{"formula": "MgTi2O4", "sg": "Fd-3m", "case": "-2.4% biaxial strain in the (001) plane", "xc": "PET-OMat-S (machine-learned potential)", "E_strain [meV per atom]": 8.039, "average in-plane stress (σ_xx + σ_yy)/2 (tensile > 0) [GPa]": -4.861}
{"formula": "Be5Hf", "sg": "P6/mmm", "case": "+3% shear strain between [1-100] and [0001]", "xc": "MACE-MPA-0 (machine-learned potential)", "E_strain [meV per atom]": 3.941, "shear component of the stress tensor [GPa]": 4.146}
{"formula": "Al₄MgZnO₈", "sg": "No. 216", "case": "biaxially strained by -2% in the (111) plane", "xc": "SevenNet-l3i5 (machine-learned potential)", "E_strain [meV per atom]": 10.35, "average in-plane stress (σ_xx + σ_yy)/2 (tensile > 0) [GPa]": -8.759}
{"formula": "RuNiGe2", "sg": "P21", "case": "-0.8% biaxial strain in the (010) plane", "xc": "PET-OMat-S (machine-learned potential)", "E_strain [meV per atom]": 1.069, "average in-plane stress (σ_xx + σ_yy)/2 (tensile > 0) [GPa]": -1.527}
{"formula": "Ta₅NbSb₂", "sg": "No. 115", "case": "ε_biax = +2% in the (001) plane, all other strains zero", "xc": "PET-OMAD-S (machine-learned potential)", "E_strain [meV per atom]": 18.58, "average in-plane stress (σ_xx + σ_yy)/2 (tensile > 0) [GPa]": 7.915}
{"formula": "GaAlPAs", "sg": "R3m", "case": "+1% biaxial strain in the (11-20) plane, other dimensions held", "xc": "PET-OMAD-S (machine-learned potential)", "E_strain [meV per atom]": 2.373, "average in-plane stress (σ_xx + σ_yy)/2 (tensile > 0) [GPa]": 1.712}
{"formula": "HfTi₃Si₄", "sg": "No. 31", "case": "ε_biax = -1.5% in the (001) plane, all other strains zero", "xc": "PET-MAD-S 1.6 (machine-learned potential)", "E_strain [meV per atom]": 7.451, "average in-plane stress (σ_xx + σ_yy)/2 (tensile > 0) [GPa]": -5.356}
{"formula": "CoPdNi₂", "sg": "No. 25", "case": "biaxially strained by +1.2% in the (010) plane", "xc": "PET-OMat-S (machine-learned potential)", "E_strain [meV per atom]": 3.215, "average in-plane stress (σ_xx + σ_yy)/2 (tensile > 0) [GPa]": 3.501}
{"formula": "In₇GaTeSe₇", "sg": "No. 156", "case": "[112̄0]–[0001] shear strain: +5.4%", "xc": "PBE+D3(BJ)", "E_strain [meV per atom]": 2.498, "shear component of the stress tensor [GPa]": 0.451}
{"formula": "Li2TaNbO6", "sg": "R3", "case": "-3% uniaxial strain along [11-20]", "xc": "DFT (PBEsol)", "E_strain [meV per atom]": 5.956, "σ (uniaxial, tension positive) [GPa]": -5.687}
{"formula": "alpha-Ga2O3", "sg": "R-3c", "case": "-0.75% uniaxial strain along [1-100]", "xc": "MACE-MPA-0 (machine-learned potential)", "E_strain [meV per atom]": 0.444, "σ (uniaxial, tension positive) [GPa]": -1.913}
{"formula": "magnesium iodide (MgI₂)", "case": "free-standing 2D crystal, uniaxial ΔL/L_0 = +1.6% along the in-plane direction orthogonal to a shortest lattice vector", "xc": "MACE-MPA-0 (machine-learned potential)", "E_strain [meV per atom]": 1.089, "σ_2D (uniaxial, tensile positive) [N/m]": 0.417}
{"formula": "ScInN₂", "sg": "No. 166", "case": "biaxially strained by +1.2% in the (0001) plane", "xc": "PET-OMat-S (machine-learned potential)", "E_strain [meV per atom]": 4.332, "average in-plane stress (σ_xx + σ_yy)/2 (tensile > 0) [GPa]": 4.684}
{"formula": "Ga₂Al₂SbAs₃", "sg": "No. 42", "case": "[001]–[010] shear strain: +3.6%", "xc": "GFN1-xTB (tight binding)", "E_strain [meV per atom]": 2.972, "shear component of the stress tensor [GPa]": 1.163}
{"formula": "TiSi₃O₈", "sg": "No. 160", "case": "[0001]–[11̄00] shear strain: +3.38%", "xc": "rigid-ion Morse (force field)", "E_strain [meV per atom]": 1.228, "shear component of the stress tensor [GPa]": 1.266}
{"formula": "TiPdGe", "sg": "No. 189", "case": "biaxially strained by -2% in the (0001) plane", "xc": "SevenNet-0 (machine-learned potential)", "E_strain [meV per atom]": 4.467, "average in-plane stress (σ_xx + σ_yy)/2 (tensile > 0) [GPa]": -2.438}